Relaxed structures from a DFT study of an ordered monolayer of the carboxylic acid C7H5F9O2 (R-COOH → RCOO* + H*, R = 1H,1H,2H,2H-perfluorohexyl, H* on a surface anion) on bare rutile SnO2(110)

They can include metastable forms, forms that only their symmetry keeps from distorting, and reference structures, such as a clean host or a free molecule. Many lattices were held, and may come from another functional. Learned potentials proposed many of the starting structures, and made any amorphous part.

A slab (7 C, 9 F, 5 H, 34 O and 16 Sn atoms), relaxed in rev-vdW-DF2 with the first 24 atoms held:
71
Lattice="5.2423 3.6658 0 -3.8451 5.4987 0 0 0 42" pbc="T T F"
O 0.697 4.582 1
O 3.318 6.415 1
Sn -0.614 3.666 2.164
Sn 2.007 5.498 2.164
O 0.594 1.937 2.285
O 3.216 3.77 2.285
O -1.823 5.394 2.286
O 0.799 7.226 2.286
Sn 2.619 1.833 2.57
Sn 5.24 3.666 2.57
O 0.697 4.582 3.616
O 3.318 6.415 3.616
O 2.619 1.833 4.556
O 5.24 3.666 4.556
Sn 0.696 4.582 5.634
Sn 3.317 6.415 5.634
O 0.139 2.589 5.745
O 2.76 4.421 5.745
O -1.367 4.743 5.744
O 1.254 6.576 5.744
Sn 1.308 0.917 5.898
Sn 3.93 2.749 5.898
O 2.619 1.833 7.166
O 5.24 3.666 7.166
O 0.705 4.593 7.768
O 3.305 6.41 7.774
Sn -0.614 3.668 9.067
Sn 2.005 5.499 9.116
Sn -0.001 0.006 9.234
O 0.567 1.99 9.163
O 3.177 3.812 9.205
O -1.786 5.351 9.173
O 0.824 7.181 9.211
Sn 2.613 1.831 9.275
O -1.897 2.764 10.449
O 0.674 4.562 10.437
O 0.018 0.046 11.26
O 2.575 1.819 11.368
O 1.238 6.584 12.411
O 2.744 4.432 12.45
Sn 0.698 4.604 12.502
Sn 3.306 6.418 12.523
Sn 3.957 2.789 12.607
Sn 1.256 0.896 12.707
O -1.346 4.733 12.699
O 0.122 2.641 12.754
O 5.195 3.653 13.938
O -1.188 7.329 14.033
O 1.029 4.901 14.649
O 2.87 6.274 14.631
H 2.272 2.415 14.72
C 1.803 5.797 15.152
H -3.236 4.658 15.774
H 0.289 6.399 16.492
C 1.389 6.369 16.49
C 2.004 7.756 16.72
F 0.463 1.503 16.815
H -2.202 4.01 17.076
F 3.764 3.288 17.214
H 1.683 5.658 17.279
C 1.202 8.564 17.706
C 0.445 0.795 17.994
F 0.099 3.842 18.089
F -2.1 6.094 18.387
F 3.663 5.465 18.789
F 1.049 7.908 18.914
C -0.245 1.675 19.083
C 0.317 3.128 19.225
F 1.64 3.12 19.482
F -0.324 3.746 20.24
F -0.115 1.073 20.297

A slab (7 C, 9 F, 5 H, 34 O and 16 Sn atoms), relaxed in rev-vdW-DF2 with the first 24 atoms held:
71
Lattice="-6.4663 3.6658 0 -5.2423 -3.6658 0 0 0 42" pbc="T T F"
O -7.167 -0.917 1
O -4.546 0.916 1
Sn -5.856 0 2.164
Sn -3.235 1.833 2.164
O -4.648 -1.729 2.285
O -9.686 -0.105 2.286
O -2.027 0.104 2.285
O -7.065 1.728 2.286
Sn -2.623 -1.833 2.57
Sn -0.002 0 2.57
O -7.167 -0.917 3.616
O -4.546 0.916 3.616
O -2.624 -1.833 4.556
O -0.003 0 4.556
Sn -7.167 -0.917 5.634
Sn -4.546 0.916 5.634
O -5.103 -1.077 5.745
O -9.231 -0.756 5.744
O -2.482 0.756 5.745
O -6.61 1.077 5.744
Sn -3.934 -2.749 5.898
Sn -1.313 -0.916 5.898
O -2.623 -1.833 7.166
O -0.002 0 7.166
O -7.151 -0.928 7.77
O -4.552 0.914 7.772
Sn -5.855 -0.004 9.108
Sn -3.232 1.831 9.076
O -4.672 -1.679 9.196
O -9.647 -0.148 9.175
O -2.063 0.142 9.206
O -7.035 1.673 9.176
Sn -6.465 3.662 9.234
Sn -9.086 1.826 9.276
O -7.186 -0.929 10.447
O -4.54 0.948 10.442
O -6.449 3.64 11.261
O -9.07 1.802 11.365
O -5.084 -1.079 12.416
Sn -7.13 -0.938 12.524
Sn -4.568 0.924 12.504
O -6.621 1.063 12.511
Sn -1.276 -0.888 12.653
O -9.18 -0.778 12.73
O -2.518 0.77 12.682
Sn -10.43 0.876 12.667
O -0.01 0.002 13.941
O -2.647 -1.798 14.041
H -3.102 -1.122 14.591
O -4.806 0.547 14.639
O -6.78 -0.643 14.669
C -5.858 0.057 15.208
H -6.671 2.416 15.944
H -8.017 1.301 16.304
C -7.024 1.636 16.643
C -6.051 0.439 16.656
F -1.573 0.544 16.934
H -5.085 0.73 17.085
H -6.479 -0.402 17.215
F -3.016 -0.86 17.864
C -1.782 -0.27 18.021
C -7.171 2.27 18.005
F -8.544 -1.463 18.291
F -5.981 2.845 18.415
F -7.519 1.336 18.957
F -5.983 -2.172 19.235
C -1.804 0.635 19.295
C -3.089 1.51 19.442
F -4.173 0.747 19.699
F -1.693 -0.131 20.416
F -8.167 -1.281 20.452

A slab (7 C, 9 F, 5 H, 34 O and 16 Sn atoms), relaxed in rev-vdW-DF2 with the first 24 atoms held:
71
Lattice="5.2423 3.6658 0 -3.8451 5.4987 0 0 0 42" pbc="T T F"
O 0.697 4.582 1
O 3.318 6.415 1
Sn -0.614 3.666 2.164
Sn 2.007 5.498 2.164
O 0.594 1.937 2.285
O 3.216 3.77 2.285
O -1.823 5.394 2.286
O 0.799 7.226 2.286
Sn 2.619 1.833 2.57
Sn 5.24 3.666 2.57
O 0.697 4.582 3.616
O 3.318 6.415 3.616
O 2.619 1.833 4.556
O 5.24 3.666 4.556
Sn 0.696 4.582 5.634
Sn 3.317 6.415 5.634
O 0.139 2.589 5.745
O 2.76 4.421 5.745
O -1.367 4.743 5.744
O 1.254 6.576 5.744
Sn 1.308 0.917 5.898
Sn 3.93 2.749 5.898
O 2.619 1.833 7.166
O 5.24 3.666 7.166
O 0.706 4.591 7.772
O 3.305 6.41 7.767
Sn -0.613 3.665 9.065
Sn 2.007 5.498 9.115
Sn 2.615 1.832 9.235
O 0.557 1.981 9.163
O 3.191 3.819 9.205
O -1.793 5.344 9.173
O 0.835 7.186 9.212
Sn 0.003 0.003 9.278
O -1.894 2.759 10.43
O 0.674 4.56 10.451
O 2.572 1.826 11.26
O 0.03 0.034 11.37
O 2.758 4.435 12.45
O 1.258 6.59 12.409
Sn 0.7 4.593 12.531
Sn 3.304 6.414 12.485
Sn 3.885 2.731 12.609
Sn 1.354 0.957 12.712
O -1.365 4.712 12.701
O 0.101 2.62 12.751
O -1.184 7.355 13.946
O 1.381 9.136 14.029
O 0.987 4.947 14.645
O 2.903 6.213 14.629
H 4.79 4.2 14.704
C 1.788 5.819 15.132
H -2.626 4.51 15.988
H 0.293 6.827 16.158
C 1.316 6.484 16.403
F 1.006 1.49 16.934
F 4.14 3.578 16.943
C 2.201 7.647 16.859
H 1.203 5.719 17.185
H -2.196 3.634 17.468
C 1.401 8.636 17.67
C 0.798 0.747 18.073
F 0.267 3.798 18.101
F -1.821 5.873 18.558
F 0.913 8.057 18.825
F 4.008 5.396 18.909
C 0.113 1.649 19.154
C 0.649 3.113 19.21
F 1.995 3.133 19.291
F 0.132 3.738 20.29
F 0.301 1.089 20.379

A slab (14 C, 18 F, 10 H, 84 O and 40 Sn atoms), relaxed in rev-vdW-DF2 with the first 60 atoms held:
166
Lattice="-14.3298 -1.8329 0 1.2239 -7.3316 0 0 0 42" pbc="T T F"
O -3.322 -6.416 1
O -12.409 -4.583 1
O -0.701 -4.583 1
O -9.788 -2.75 1
O -7.167 -0.917 1
Sn -4.632 -7.332 2.164
Sn -2.011 -5.499 2.164
Sn -11.099 -3.666 2.164
Sn 0.61 -3.666 2.164
Sn -8.477 -1.833 2.164
O -8.462 -7.437 2.286
O -12.511 -7.227 2.285
O -0.803 -7.227 2.285
O -5.841 -5.604 2.286
O -9.89 -5.394 2.285
O -3.22 -3.771 2.286
O -7.269 -3.561 2.285
O -12.307 -1.938 2.286
O -0.599 -1.938 2.286
O -4.648 -1.729 2.285
Sn -10.487 -7.332 2.57
Sn -7.866 -5.499 2.57
Sn -5.245 -3.666 2.57
Sn -2.623 -1.833 2.57
Sn -0.002 0 2.57
O -3.322 -6.416 3.616
O -12.409 -4.583 3.616
O -0.701 -4.583 3.616
O -9.788 -2.75 3.616
O -7.167 -0.917 3.616
O -10.487 -7.331 4.556
O -7.866 -5.498 4.556
O -5.245 -3.666 4.556
O -2.624 -1.833 4.556
O -0.003 0 4.556
Sn -3.322 -6.415 5.634
Sn -12.41 -4.582 5.634
Sn -0.701 -4.582 5.634
Sn -9.788 -2.749 5.634
Sn -7.167 -0.916 5.634
O -8.007 -8.088 5.744
O -12.967 -6.576 5.745
O -1.258 -6.576 5.745
O -5.386 -6.255 5.744
O -10.346 -4.743 5.745
O -2.765 -4.422 5.744
O -7.725 -2.91 5.745
O -11.852 -2.589 5.744
O -0.144 -2.589 5.744
O -5.103 -1.077 5.745
Sn -11.798 -8.248 5.898
Sn -9.176 -6.415 5.898
Sn -6.555 -4.582 5.898
Sn -3.934 -2.749 5.898
Sn -1.313 -0.916 5.898
O -10.487 -7.332 7.166
O -7.866 -5.499 7.166
O -5.245 -3.666 7.166
O -2.623 -1.833 7.166
O -0.002 0 7.166
O -3.323 -6.417 7.755
O -12.432 -4.573 7.771
O -0.696 -4.553 7.768
O -9.782 -2.74 7.772
O -7.186 -0.924 7.766
Sn -4.653 -7.336 9.043
Sn -2.001 -5.49 9.041
Sn -13.717 -5.49 9.125
O -9.924 -5.34 9.133
Sn -11.102 -3.662 9.074
Sn -8.486 -1.83 9.124
O -8.425 -7.482 9.162
O -12.556 -7.178 9.184
O -0.837 -7.175 9.176
O -5.803 -5.64 9.207
O -3.195 -3.822 9.203
O -7.293 -3.504 9.208
O -12.284 -1.977 9.208
O -0.575 -1.979 9.218
Sn -2.633 -1.83 9.236
O -4.694 -1.683 9.175
Sn -10.485 -7.319 9.256
Sn 1.221 -7.326 9.274
Sn -7.876 -5.494 9.26
Sn -5.249 -3.661 9.282
O -3.315 -6.431 10.387
O -12.381 -4.583 10.445
O -0.741 -4.608 10.448
O -9.804 -2.769 10.443
O -5.905 -8.221 10.453
O -10.475 -7.264 11.285
O -7.895 -5.505 11.294
O -2.722 -1.763 11.273
O 1.192 -7.287 11.354
O -5.2 -3.694 11.388
O -8.018 -8.077 12.431
Sn -3.319 -6.435 12.379
O -0.157 -2.574 12.363
Sn -5.989 -8.227 12.532
O -12.995 -6.563 12.51
Sn -12.429 -4.581 12.526
Sn -0.708 -4.551 12.52
O -7.716 -2.888 12.452
Sn -9.789 -2.729 12.518
Sn -11.737 -8.193 12.645
O -11.856 -2.607 12.637
Sn -1.357 -0.935 12.634
O -1.302 -6.537 12.739
O -5.326 -6.257 12.722
O -10.389 -4.68 12.725
Sn -6.617 -4.606 12.663
O -2.786 -4.485 12.723
Sn -3.904 -2.724 12.715
Sn -9.191 -6.389 12.773
O -5.14 -1.033 12.783
O -14.298 -1.872 13.936
O -2.558 -1.883 13.944
O -10.512 -7.331 13.972
O -7.831 -5.498 13.975
O -5.267 -3.655 14.057
O -0.443 -4.257 14.637
O -9.488 -2.426 14.642
O -12.959 -4.673 14.672
H -5.688 -3.055 14.708
O -7.538 -1.198 14.675
H 1.042 -7.113 14.851
C 0.363 -3.421 15.195
C -8.606 -1.694 15.205
F -2.21 -6.629 15.785
H -9.509 -7.603 16.042
H -8.062 -6.585 15.951
H -2.028 -3.108 16.019
F -1.142 -0.566 16.345
C -8.557 -7.369 16.55
F -3.968 -1.796 16.507
C -8.897 -1.301 16.634
C 0.065 -3.127 16.656
F -9.608 -4.812 16.821
C -1.439 -2.867 16.916
F -4.699 -7.177 16.969
H -13.631 -4.128 16.983
C -2.329 -6.877 17.124
F -3.927 -5.124 17.115
H -9.439 -2.115 17.129
H 0.386 -4.016 17.225
H -7.962 -1.088 17.166
C -1.71 -1.429 17.283
C -3.235 -1.054 17.394
C -3.755 -6.4 17.545
F -11.139 -6.218 17.598
H -1.817 -3.484 17.745
F -1.427 -6.099 17.801
C -8.853 -6.796 17.91
C -9.912 -5.651 17.859
F -11.593 -3.276 18.105
F -7.703 -6.275 18.491
F -1.12 -1.099 18.484
F -3.663 -1.378 18.654
F -9.329 -7.762 18.775
F -3.91 -6.424 18.882
C -10.033 -4.778 19.151
F -8.998 -3.884 19.171
C -11.357 -3.952 19.26
F -12.415 -4.757 19.512
F -9.957 -5.564 20.262
F -11.248 -3.062 20.266

A slab (80 O and 40 Sn atoms), relaxed in rev-vdW-DF2 with the first 60 atoms held:
120
Lattice="-14.3298 -1.8329 0 1.2239 -7.3316 0 0 0 42" pbc="T T F"
O -3.322 -6.416 1
O -12.409 -4.583 1
O -0.701 -4.583 1
O -9.788 -2.75 1
O -7.167 -0.917 1
Sn -4.632 -7.332 2.164
Sn -2.011 -5.499 2.164
Sn -11.099 -3.666 2.164
Sn 0.61 -3.666 2.164
Sn -8.478 -1.833 2.164
O -8.462 -7.437 2.286
O -12.511 -7.227 2.285
O -0.803 -7.227 2.285
O -5.841 -5.604 2.286
O -9.89 -5.394 2.285
O -3.22 -3.771 2.286
O -7.269 -3.562 2.285
O -12.307 -1.938 2.286
O -0.599 -1.938 2.286
O -4.648 -1.729 2.285
Sn -10.487 -7.332 2.57
Sn -7.866 -5.499 2.57
Sn -5.245 -3.666 2.57
Sn -2.623 -1.833 2.57
Sn -0.002 0 2.57
O -3.322 -6.416 3.616
O -12.409 -4.583 3.616
O -0.701 -4.583 3.616
O -9.788 -2.75 3.616
O -7.167 -0.917 3.616
O -10.487 -7.331 4.556
O -7.866 -5.499 4.556
O -5.245 -3.666 4.556
O -2.624 -1.833 4.556
O -0.003 0 4.556
Sn -3.322 -6.415 5.634
Sn -12.41 -4.582 5.634
Sn -0.701 -4.582 5.634
Sn -9.788 -2.749 5.634
Sn -7.167 -0.917 5.634
O -8.007 -8.087 5.744
O -12.967 -6.576 5.745
O -1.258 -6.576 5.745
O -5.386 -6.255 5.744
O -10.346 -4.743 5.745
O -2.765 -4.422 5.744
O -7.725 -2.91 5.745
O -11.852 -2.589 5.744
O -0.144 -2.589 5.744
O -5.103 -1.077 5.745
Sn -11.798 -8.248 5.898
Sn -9.176 -6.415 5.898
Sn -6.555 -4.582 5.898
Sn -3.934 -2.749 5.898
Sn -1.313 -0.916 5.898
O -10.487 -7.332 7.166
O -7.866 -5.499 7.166
O -5.245 -3.666 7.166
O -2.623 -1.833 7.166
O -0.002 0 7.166
O -3.322 -6.416 7.745
O -12.41 -4.582 7.744
O -0.701 -4.582 7.745
O -9.789 -2.75 7.745
O -7.167 -0.917 7.744
Sn -4.633 -7.332 9.028
Sn -2.011 -5.499 9.029
Sn -11.099 -3.666 9.029
Sn 0.609 -3.666 9.029
Sn -8.478 -1.833 9.028
O -8.425 -7.491 9.182
O -12.551 -7.172 9.184
O -0.841 -7.173 9.183
O -5.803 -5.659 9.181
O -9.929 -5.339 9.183
O -3.182 -3.826 9.183
O -7.307 -3.506 9.182
O -12.269 -1.993 9.182
O -0.561 -1.993 9.182
O -4.687 -1.674 9.182
Sn -10.488 -7.332 9.296
Sn -7.866 -5.499 9.297
Sn -5.245 -3.667 9.296
Sn -2.624 -1.834 9.297
Sn -0.002 -0.001 9.297
O -5.945 -8.247 10.392
O -3.323 -6.415 10.393
O -12.411 -4.581 10.393
O -0.702 -4.582 10.393
O -9.789 -2.75 10.393
O -10.486 -7.335 11.345
O -7.864 -5.502 11.345
O -5.244 -3.669 11.345
O -2.622 -1.834 11.346
O -0.001 -0.002 11.345
Sn -3.323 -6.415 12.399
Sn -12.41 -4.583 12.399
Sn -0.701 -4.583 12.4
Sn -9.788 -2.751 12.399
Sn -7.167 -0.918 12.399
O -7.97 -8.142 12.708
O -13.003 -6.524 12.706
O -1.295 -6.523 12.707
O -5.349 -6.309 12.71
O -10.382 -4.692 12.705
O -2.728 -4.474 12.708
O -7.761 -2.859 12.707
O -11.815 -2.643 12.71
O -0.106 -2.642 12.711
O -5.14 -1.025 12.705
Sn -11.797 -8.249 12.819
Sn -9.176 -6.417 12.82
Sn -6.555 -4.583 12.819
Sn -3.934 -2.75 12.82
Sn -1.313 -0.917 12.819
O -10.487 -7.333 14.015
O 1.221 -7.331 14.014
O -7.866 -5.499 14.014
O -5.244 -3.667 14.014
O -2.624 -1.833 14.015
